| crystal | system | functional | remark | result |
|---|---|---|---|---|
| formation of [WO2(C2H4NO2)(C2H5NO2)(OH)] and H2O from [WO2(C2H4NO2)(OH)(H2O)] and C2H5NO2 in aqueous solution | ligand, in any protonation state: glycinate | r2SCAN-D4/SMD//B3LYP-D4 with 12 explicit outer waters | not checked against measurements, and ωB97M-V/SMD's mean absolute error on binding constants is 1.8 log units | log_10 K (25 °C) -2.7 |
| formation of [Ti(C6H5O)(OH)3(H2O)] from [Ti(OH)4(H2O)2] and C6H6O in aqueous solution with release of 2 H2O | ligand, in any protonation state: phenolate | ωB97M-V/SMD//B3LYP-D4 with no outer waters | not checked against measurements, and ωB97M-V/SMD's mean absolute error on binding constants is 8.1 log units | log_10 K (25 °C) 1.8; standard reaction Gibbs energy at 25 °C -10.1 kJ/mol |
| [TiO(OH)4]2- + C4H6O6 = [Ti(C4H3O6)(OH)3(H2O)]2- + H2O (aqueous) | ligand, in any protonation state: L-tartrate | ωB97M-V/C-PCM//B3LYP-D4 with no outer waters | not checked against measurements, and ωB97M-V/SMD's mean absolute error on binding constants is 8.1 log units | log_10 K (25 °C) 28.6 |
| the aqueous equilibrium [Sb(OH)3] + C2H4O2 ⇌ [Sb(C2H3O2)(OH)2(H2O)] | ligand, in any protonation state: acetate | r2SCAN-D4/SMD//B3LYP-D4 with 12 explicit outer waters | not checked against measurements, and ωB97M-V/SMD's mean absolute error on binding constants is 1.8 log units | log_10 K (25 °C) -0.2 |
| the aqueous equilibrium [Hf(SO4)(OH)2(H2O)3] + HSO4⁻ + H⁺ ⇌ [Hf(SO4)2(H2O)4] + H2O | ligand, in any protonation state: sulfate | r2SCAN-D4/SMD//B3LYP-D4 with no outer waters and a literature proton hydration energy | not checked against measurements, and ωB97M-V/SMD's mean absolute error on binding constants is 8.1 log units | log_10 K (25 °C) 6.4 |
| formation of [Zr(C2H3O2)2(OH)2(H2O)] from [Zr(C2H3O2)(OH)3(H2O)2] and C2H4O2 in aqueous solution with release of 2 H2O | ligand, in any protonation state: acetate | LC-ωPBE-D3(BJ)/SMD//B3LYP-D4 with no outer waters | not checked against measurements, and ωB97M-V/SMD's mean absolute error on binding constants is 8.1 log units | log_10 K (25 °C) 4.2 |
| aqueous equilibrium [WO4]²⁻ + Cl⁻ + H2O + H⁺ ⇌ [WO2Cl(OH)3]²⁻ | - | DLPNO-CCSD(T)/CBS//B3LYP-D4 plus ωB97M-V/SMD solvation with no outer waters and a literature proton hydration energy | not checked against measurements, and ωB97M-V/SMD's mean absolute error on binding constants is 8.1 log units | log_10 K (25 °C) 4.1 |
| [Sn(OH)6]2- + H2O2 = [Sn(HO2)(OH)5]2- + H2O (aqueous) | ligand, in any protonation state: peroxide | ωB97M-V/SMD//B3LYP-D4 with no outer waters | not checked against measurements, and ωB97M-V/SMD's mean absolute error on binding constants is 8.1 log units | log_10 K (25 °C) 2.2; standard reaction Gibbs energy at 25 °C -12.4 kJ/mol |
| the aqueous equilibrium [MoO2(OH)2(H2O)] + C9H7NO ⇌ [MoO2(C9H6NO)(OH)(H2O)] + H2O | ligand, in any protonation state: 8-hydroxyquinolinate | PBE0-D3(BJ)/SMD//B3LYP-D4 with no outer waters | not checked against measurements, and ωB97M-V/SMD's mean absolute error on binding constants is 8.1 log units | log_10 K (25 °C) 5.9 |
| formation of [B(C2O4)(OH)(H2O)] and H2O from [B(OH)3] and C2H2O4 in aqueous solution | ligand, in any protonation state: oxalate | PBE0-D3(BJ)/SMD//B3LYP-D4 with no outer waters | not checked against measurements, and ωB97M-V/SMD's mean absolute error on binding constants is 8.1 log units | log_10 K (25 °C) -4.7 |
| aqueous equilibrium [Sb(OH)4]⁻ + C4H6O6 ⇌ [Sb(C4H3O6)(OH)]⁻ + 3 H2O | ligand, in any protonation state: L-tartrate | DLPNO-CCSD(T)/CBS//B3LYP-D4 plus ωB97M-V/SMD solvation with no outer waters | not checked against measurements, and ωB97M-V/SMD's mean absolute error on binding constants is 8.1 log units | log_10 K (25 °C) 17.6 |
| ligand substitution [Zr(OH)2(H2O)6]²⁺ + C4H6O6 ⇄ [Zr(C4H4O6)(H2O)6]²⁺ + 2 H2O in aqueous medium | ligand, in any protonation state: L-tartrate | r2SCAN-D4/SMD//B3LYP-D4 with 12 explicit outer waters | not checked against measurements, and ωB97M-V/SMD's mean absolute error on binding constants is 1.8 log units | log_10 K (25 °C) 8.4 |